Relaxed structures from a DFT study of the reaction O-H* + O-Sn(NMe2)3* → (O)2Sn(NMe2)2* + HNMe2 (later ligand exchange; following O-H* + Sn(NMe2)4 → O-Sn(NMe2)3* + HNMe2; the grafted Sn is bonded to one O of the surface) on α-cristobalite SiO2(101) with 4.9 single silanols per nm²

They can include metastable forms, forms that only their symmetry keeps from distorting, and reference structures, such as a clean host or a free molecule. Many lattices were held, and may come from another functional. Learned potentials proposed many of the starting structures, and made any amorphous part.

A slab (4 C, 26 H, 2 N, 64 O, 32 Si and 1 Sn atoms), relaxed in r2SCAN+rVV10 with the first 40 atoms held:
129
Lattice="12.8567 0 0 -2.0524 12.6918 0 0 0 25" pbc="T T F"
H 7.08 2.814 6
H 3.353 5.987 6
H -0.375 9.16 6
H 8.755 12.333 6
H 1.73 0.184 6.474
H 10.859 3.357 6.474
H 7.132 6.53 6.474
H 3.405 9.703 6.474
O 5.86 1.102 7.332
O 2.133 4.275 7.332
O 11.262 7.448 7.332
O 7.535 10.621 7.332
Si 6.589 2.542 7.355
Si 2.862 5.715 7.355
Si -0.866 8.888 7.355
Si 8.264 12.061 7.355
Si 2.254 0.295 7.843
O 9.267 0.518 7.774
Si 11.383 3.467 7.843
O 5.539 3.691 7.774
Si 7.656 6.64 7.843
O 1.812 6.864 7.774
Si 3.929 9.813 7.843
O 10.941 10.037 7.774
O 0 2.816 7.898
O 9.129 5.989 7.898
O 5.402 9.162 7.898
O 1.675 12.335 7.898
Si 5.232 0.017 8.345
O 2.383 1.84 8.29
Si 1.505 3.19 8.345
O 11.512 5.013 8.29
Si 10.634 6.363 8.345
O 7.785 8.186 8.29
Si 6.907 9.536 8.345
O 4.058 11.358 8.29
O 7.806 2.577 8.414
O 4.078 5.75 8.414
O 0.351 8.923 8.414
O 9.481 12.096 8.414
Si 10.774 11.239 8.848
Si 9.103 1.719 8.85
O 10.409 2.671 8.865
Si 5.381 4.894 8.851
O 6.682 5.85 8.864
Si 1.65 8.067 8.86
O 2.956 9.019 8.865
O -0.772 12.186 8.869
O 5.27 0.62 9.843
O 1.543 3.792 9.841
O 10.675 7.005 9.824
O 6.941 10.179 9.821
O 8.877 1.148 10.342
O 10.509 10.672 10.337
O 5.202 4.33 10.354
O 1.453 7.529 10.374
O 9.248 5.291 11.205
O 5.475 8.498 11.205
Si 4.61 0.371 11.291
O 0.088 2.121 11.273
Si 0.895 3.525 11.293
Si 10.012 6.719 11.26
Si 6.265 9.912 11.254
O 1.741 11.663 11.276
O 3.608 1.595 11.619
O -0.119 4.745 11.611
O 8.971 7.903 11.606
O 5.246 11.114 11.594
Si 9.391 1.328 11.866
Si 5.682 4.543 11.887
Si 1.915 7.72 11.919
Si 11.027 10.829 11.858
O 10.856 0.678 12.031
O -0.361 10.18 11.982
O 7.159 3.938 12.129
O 3.398 7.12 12.137
O 9.529 2.888 12.275
O 5.781 6.109 12.281
O -1.686 12.377 12.312
O 5.75 0.355 12.444
Si 12.383 1.077 12.388
O 2.052 3.535 12.423
Si 8.714 4.278 12.361
O 11.167 6.727 12.394
Si 4.946 7.487 12.364
O 2 9.272 12.368
O 7.424 9.903 12.384
Si 1.136 10.641 12.389
Si 8.735 9.031 12.744
O 8.342 0.564 12.829
Si 3.404 2.712 12.782
O 4.64 3.756 12.83
Si -0.366 5.864 12.753
O 10.007 10.029 12.834
Si 5.054 12.214 12.772
O 0.886 6.883 12.851
O 8.95 4.992 13.812
O 5.161 8.216 13.812
O 1.175 11.326 13.844
O 12.558 1.739 13.851
H 9.861 4.953 14.142
H 6.071 8.213 14.146
O 3.266 2 14.216
O -0.712 5.122 14.164
O 8.397 8.308 14.166
H 4.824 10.512 14.188
O 4.912 11.475 14.209
H -0.383 4.218 14.266
H 8.685 7.391 14.262
H 0.268 1.193 14.493
H -1.405 11.041 14.906
Sn 3.095 0.217 15.006
N 1.132 0.283 15.608
C -1.618 11.693 15.754
H 10.157 11.873 15.775
H 6.414 0.664 15.868
H 5.28 2.035 15.972
C 5.572 1.088 16.432
H 3.522 11.066 16.448
N 4.43 0.182 16.502
H 1.46 2.091 16.648
H -1.345 11.167 16.679
C 0.953 1.133 16.793
H -0.117 1.334 16.927
C 2.734 11.562 17.03
H 1.861 10.903 17.058
H 5.917 1.299 17.453
H 1.335 0.67 17.712
H 3.094 11.678 18.061

A slab (4 C, 26 H, 2 N, 64 O, 32 Si and 1 Sn atoms), relaxed in r2SCAN+rVV10 with the first 40 atoms held:
129
Lattice="12.8567 0 0 -2.0524 12.6918 0 0 0 25" pbc="T T F"
H 7.08 2.814 6
H 3.353 5.987 6
H -0.375 9.16 6
H 8.755 12.333 6
H 1.73 0.184 6.474
H 10.859 3.357 6.474
H 7.132 6.53 6.474
H 3.405 9.703 6.474
O 5.86 1.102 7.332
O 2.133 4.275 7.332
O 11.262 7.448 7.332
O 7.535 10.621 7.332
Si 6.589 2.542 7.355
Si 2.862 5.715 7.355
Si -0.866 8.888 7.355
Si 8.264 12.061 7.355
Si 2.254 0.295 7.843
O 9.267 0.518 7.774
Si 11.383 3.467 7.843
O 5.539 3.691 7.774
Si 7.656 6.64 7.843
O 1.812 6.864 7.774
Si 3.929 9.813 7.843
O 10.941 10.037 7.774
O 0 2.816 7.898
O 9.129 5.989 7.898
O 5.402 9.162 7.898
O 1.675 12.335 7.898
Si 5.232 0.017 8.345
O 2.383 1.84 8.29
Si 1.505 3.19 8.345
O 11.512 5.013 8.29
Si 10.634 6.363 8.345
O 7.785 8.186 8.29
Si 6.907 9.536 8.345
O 4.058 11.358 8.29
O 7.806 2.577 8.414
O 4.078 5.75 8.414
O 0.351 8.923 8.414
O 9.481 12.096 8.414
Si 1.647 8.065 8.845
Si 10.781 11.239 8.849
Si 9.108 1.72 8.851
O 10.408 2.678 8.864
Si 5.378 4.892 8.853
O 6.68 5.848 8.865
O 2.954 9.017 8.869
O -0.772 12.193 8.866
O 5.255 0.666 9.823
O 1.555 3.841 9.818
O 10.648 7.003 9.828
O 6.911 10.141 9.842
O 8.948 1.135 10.349
O 1.409 7.471 10.327
O 10.584 10.663 10.345
O 5.18 4.318 10.35
O 0.116 2.154 11.209
O 1.814 11.659 11.244
Si 4.609 0.408 11.274
Si 0.893 3.575 11.259
O 9.197 5.377 11.283
Si 10.003 6.78 11.289
Si 6.294 9.93 11.319
O 5.475 8.534 11.369
O 3.577 1.592 11.644
O -0.136 4.772 11.596
O 9.013 8.001 11.647
O 5.304 11.17 11.641
Si 1.947 7.643 11.84
Si 9.453 1.38 11.871
Si 5.683 4.513 11.879
Si -1.739 10.869 11.86
O 3.409 6.989 11.992
O -0.272 10.217 12.035
O 10.918 0.754 12.133
O 7.151 3.874 12.083
O 9.571 2.95 12.214
O 2.11 9.206 12.232
O -1.595 12.435 12.233
O 5.809 6.074 12.278
Si 1.268 10.587 12.335
O 5.781 0.44 12.394
Si 12.472 1.116 12.355
O 2.043 3.587 12.396
Si 8.681 4.292 12.375
O 11.187 6.765 12.394
Si 4.917 7.416 12.409
O 7.483 9.964 12.41
Si -0.36 5.89 12.748
O 8.395 0.634 12.841
Si 3.365 2.735 12.783
O 4.647 3.722 12.839
O 0.915 6.89 12.836
Si 8.817 9.131 12.8
Si 5.088 12.314 12.765
O 10.091 10.124 12.853
O -0.136 1.805 13.816
O 1.479 11.198 13.814
O 8.797 4.891 13.879
O 5.047 7.927 13.937
H 0.785 1.786 14.123
O 3.025 2.081 14.225
H -0.415 4.234 14.246
H 9.681 5.119 14.194
O -0.663 5.165 14.173
O 4.822 11.66 14.218
O 8.681 8.486 14.278
H 4.405 8.56 14.334
H 7.908 7.934 14.435
H 3.647 1.436 14.655
Sn 3.042 11.352 14.991
H 1.419 8.781 15.093
H 6.473 1.333 15.461
N 3.347 9.443 15.642
N 4.593 0.453 15.846
H 2.476 7.547 15.788
C 2.172 8.599 15.862
C 5.698 1.335 16.23
H 5.313 2.359 16.314
H 5.224 9.909 16.482
H 0.685 12.428 16.546
H 4.695 8.238 16.695
C 4.355 9.28 16.694
C 3.551 0.39 16.874
H 1.716 8.752 16.851
H 3.132 1.393 17.016
H 6.155 1.062 17.192
H 3.97 9.514 17.697
H 3.923 0.039 17.848

A slab (4 C, 26 H, 2 N, 64 O, 32 Si and 1 Sn atoms), relaxed in r2SCAN+rVV10 with the first 40 atoms held:
129
Lattice="12.8567 0 0 -2.0524 12.6918 0 0 0 25" pbc="T T F"
H 7.08 2.814 6
H 3.353 5.987 6
H -0.375 9.16 6
H 8.755 12.333 6
H 1.73 0.184 6.474
H 10.859 3.357 6.474
H 7.132 6.53 6.474
H 3.405 9.703 6.474
O 5.86 1.102 7.332
O 2.133 4.275 7.332
O 11.262 7.448 7.332
O 7.535 10.621 7.332
Si 6.589 2.542 7.355
Si 2.862 5.715 7.355
Si -0.866 8.888 7.355
Si 8.264 12.061 7.355
Si 2.254 0.294 7.843
O 9.266 0.518 7.774
Si 11.383 3.467 7.843
O 5.539 3.691 7.774
Si 7.656 6.64 7.843
O 1.812 6.864 7.774
Si 3.929 9.813 7.843
O 10.942 10.037 7.774
O 0 2.816 7.898
O 9.129 5.989 7.898
O 5.402 9.162 7.898
O 1.675 12.335 7.898
Si 5.232 0.017 8.345
O 2.383 1.84 8.29
Si 1.505 3.19 8.345
O 11.512 5.013 8.29
Si 10.634 6.363 8.345
O 7.785 8.186 8.29
Si 6.907 9.536 8.345
O 4.058 11.358 8.29
O 7.806 2.577 8.414
O 4.078 5.75 8.414
O 0.351 8.923 8.414
O 9.48 12.096 8.414
Si 10.775 11.24 8.843
Si 9.104 1.717 8.852
O 10.409 2.672 8.866
Si 5.38 4.895 8.851
O 6.682 5.85 8.866
Si 1.649 8.066 8.855
O 2.955 9.019 8.868
O -0.771 12.187 8.87
O 5.293 0.644 9.831
O 1.554 3.791 9.843
O 10.654 6.998 9.831
O 6.937 10.175 9.826
O 8.9 1.125 10.339
O 10.514 10.67 10.329
O 5.193 4.331 10.351
O 1.438 7.51 10.358
O 1.827 11.631 11.239
Si 4.648 0.364 11.275
O 0.112 2.118 11.28
Si 0.919 3.521 11.3
O 9.286 5.297 11.278
Si 10.039 6.729 11.298
O 5.525 8.495 11.262
Si 6.32 9.907 11.288
O 3.606 1.551 11.621
O -0.09 4.734 11.639
O 9.01 7.913 11.68
O 5.295 11.096 11.669
Si 11.093 10.823 11.826
Si 9.433 1.305 11.858
Si 5.713 4.515 11.875
Si 1.96 7.676 11.884
O -0.295 10.16 11.886
O 10.901 0.65 12.023
O 3.44 7.054 12.031
O 7.183 3.881 12.063
O 9.572 2.866 12.248
O 5.812 6.069 12.309
O 2.069 9.231 12.332
Si 1.199 10.594 12.32
O -1.602 12.373 12.276
O 5.786 0.381 12.428
Si 12.428 1.046 12.374
O 2.084 3.514 12.427
Si 8.725 4.238 12.376
O 11.231 6.743 12.393
Si 4.971 7.445 12.369
O 7.498 9.912 12.392
O 8.395 0.546 12.838
Si 3.434 2.688 12.77
O 4.682 3.71 12.822
Si -0.321 5.868 12.77
Si 8.819 9.07 12.804
O 10.106 10.051 12.843
Si 5.077 12.228 12.806
O 0.951 6.865 12.855
O 1.203 11.267 13.784
O -0.254 1.678 13.857
O 8.844 4.854 13.872
O 5.19 8.06 13.861
H 4.968 8.987 14.015
O 3.315 1.971 14.21
H 9.73 5.065 14.194
O -0.644 5.151 14.198
O 4.844 11.509 14.236
H -0.365 4.232 14.285
O 8.671 8.472 14.3
H 0.327 1.147 14.47
H 7.875 7.959 14.476
H 4.109 11.893 14.789
Sn 3.196 0.156 14.918
H -1.252 10.952 14.99
N 1.287 0.208 15.651
H 5.573 1.898 15.667
C -1.456 11.619 15.828
H 10.319 11.799 15.852
N 2.908 12.59 15.923
C 5.613 1.111 16.422
H 2.417 10.621 16.499
H 6.667 0.884 16.624
H 1.61 2.053 16.619
C 1.103 1.102 16.799
H -1.176 11.111 16.762
H 0.033 1.312 16.918
C 2.896 11.512 16.916
H 3.93 11.245 17.167
H 5.164 1.488 17.352
H 1.466 0.671 17.743
H 2.386 11.79 17.849

A slab (4 C, 26 H, 2 N, 64 O, 32 Si and 1 Sn atoms), relaxed in r2SCAN+rVV10 with the first 40 atoms held:
129
Lattice="12.8567 0 0 -2.0524 12.6918 0 0 0 25" pbc="T T F"
H 7.08 2.814 6
H 3.353 5.987 6
H -0.375 9.16 6
H 8.755 12.333 6
H 1.73 0.184 6.474
H 10.859 3.357 6.474
H 7.132 6.53 6.474
H 3.405 9.703 6.474
O 5.86 1.102 7.332
O 2.133 4.275 7.332
O 11.262 7.448 7.332
O 7.535 10.621 7.332
Si 6.589 2.542 7.355
Si 2.862 5.715 7.355
Si -0.866 8.888 7.355
Si 8.264 12.061 7.355
Si 2.254 0.295 7.843
O 9.267 0.518 7.774
Si 11.383 3.467 7.843
O 5.539 3.691 7.774
Si 7.656 6.64 7.843
O 1.812 6.864 7.774
Si 3.929 9.813 7.843
O 10.941 10.037 7.774
O 0 2.816 7.898
O 9.129 5.989 7.898
O 5.402 9.162 7.898
O 1.675 12.335 7.898
Si 5.232 0.017 8.345
O 2.383 1.84 8.29
Si 1.505 3.19 8.345
O 11.512 5.013 8.29
Si 10.634 6.363 8.345
O 7.785 8.186 8.29
Si 6.907 9.536 8.345
O 4.058 11.358 8.29
O 7.806 2.577 8.414
O 4.078 5.75 8.414
O 0.351 8.923 8.414
O 9.481 12.096 8.414
Si 9.104 1.719 8.85
Si 10.774 11.239 8.848
O 10.409 2.672 8.866
Si 5.38 4.894 8.852
O 6.682 5.849 8.864
Si 1.65 8.067 8.86
O 2.955 9.019 8.865
O -0.772 12.186 8.868
O 5.271 0.619 9.843
O 1.54 3.79 9.842
O 10.676 7.006 9.823
O 6.942 10.179 9.821
O 8.881 1.147 10.342
O 10.51 10.67 10.336
O 5.199 4.331 10.354
O 1.452 7.528 10.373
O 9.247 5.292 11.201
O 5.473 8.498 11.203
Si 4.606 0.371 11.289
O 0.085 2.121 11.278
Si 0.894 3.525 11.296
Si 10.012 6.719 11.258
Si 6.265 9.912 11.255
O 1.734 11.665 11.272
O 3.61 1.599 11.615
O -0.121 4.743 11.617
O 8.968 7.903 11.602
O 5.247 11.115 11.597
Si 9.391 1.33 11.867
Si 5.681 4.544 11.886
Si 1.914 7.719 11.918
Si 11.026 10.826 11.858
O 10.854 0.679 12.039
O -0.363 10.177 11.988
O 7.158 3.938 12.123
O 3.396 7.118 12.135
O 9.53 2.891 12.272
O 5.78 6.11 12.28
O -1.688 12.374 12.312
O 5.745 0.352 12.444
Si 12.383 1.074 12.392
O 2.051 3.534 12.426
Si 8.713 4.28 12.357
O 11.164 6.727 12.394
Si 4.943 7.488 12.363
O 2.001 9.272 12.364
O 7.422 9.9 12.386
Si 1.136 10.641 12.387
Si 8.734 9.028 12.744
O 8.338 0.569 12.827
Si 3.405 2.712 12.782
O 4.641 3.756 12.832
Si -0.368 5.866 12.755
O 0.885 6.884 12.85
O 10.005 10.027 12.833
Si 5.052 12.216 12.772
O 8.947 4.998 13.807
O 5.155 8.216 13.811
O 1.185 11.325 13.841
O 12.561 1.73 13.857
H 9.853 4.948 14.146
H 6.063 8.21 14.149
O 3.27 1.995 14.213
O -0.709 5.129 14.171
H 8.676 7.376 14.248
O 8.402 8.299 14.164
H 4.822 10.519 14.188
O 4.914 11.481 14.211
H -0.377 4.226 14.273
H 0.272 1.182 14.494
H -1.34 11.01 14.871
Sn 3.101 0.213 15.007
N 1.139 0.253 15.606
C -1.602 11.654 15.711
H 10.17 11.819 15.682
H 6.421 0.667 15.885
H 5.281 2.031 15.973
C 5.572 1.087 16.439
N 4.434 0.176 16.501
H 3.534 11.065 16.455
H -1.365 11.125 16.645
H 1.449 2.033 16.699
C 0.93 1.077 16.804
H -0.142 1.284 16.911
C 2.739 11.558 17.031
H 1.868 10.896 17.054
H 5.905 1.302 17.463
H 1.279 0.588 17.724
H 3.093 11.677 18.064
